Calculated properties

1. Ga3Al2B3P8 (P222): r2SCAN direction-averaged hole mass mh (harmonic mean) 0.277 m_e
2. cubic MnFe3Au8Zn4 (Pm-3m): MACE-MPA-0 (machine-learned potential) formation enthalpy -0.03 eV atom⁻¹
3. trigonal TiMoTe4 (P-3m1), selenium substituting for tellurium (Se_{Te}) (site 1 of 4), substituted fraction x = 1/24: HSE06 (remark: doubtful: it includes the strain energy of another functional's geometry) energy of substitution -0.76 eV
4. rhombohedral BiAlO3 (R3c), Ag substituting for Al, 1 in 8: r2SCAN+rVV10 total spin magnetic moment of the cell 2 Bohr magnetons, highest spin moment of any atom 0.821 Bohr magnetons
5. orthorhombic lanthanum tantalate (110) surface, 11.4-Å-thick slab: r2SCAN surface energy σ 0.98 J/m^2
6. tetragonal YScAuAg (P4mm): PET-OMAD-S (machine-learned potential) (remark: without LO-TO splitting) ω_max(Γ) 207 cm⁻¹
7. CoPt, (10-10) film, about 9 Å thick: HSE06 magnetic moment per atom 1.22 μB/atom
8. hexagonal Ti5Sn3 (P6_3/mcm), lanthanum substituting for titanium (La_{Ti}) (15-fold site), substituted fraction x = 1/20: PBEsol D(E) averaged from about 0.4 eV below to about 0.4 eV above EF 0.922 states/eV per atom
9. Li3PdGa2Al3 (P-62m): BEEF-vdW volume 15.7 Å^3/atom
10. C38-type manganese aluminum germanide: r2SCAN a-axis lattice constant 3.858 angstrom, c-axis lattice parameter 5.976 angstrom [measured: a = 3.914, c = 5.933 Å (Cu2Sb type)]
11. tetragonal sodium aluminum hydride (101) surface, 9.0-Å-thick slab: HISS calculated minimum direct band gap 6.106 eV
12. tetragonal ScRuPtSn (100) surface (I-4m2), 4.3-Å-thick slab: r2SCAN mean nearest-neighbour distance 2.503 angstrom, distance between the top and bottom atomic planes of the slab 2.616 angstrom, separation of the closest pair of atoms 2.344 angstrom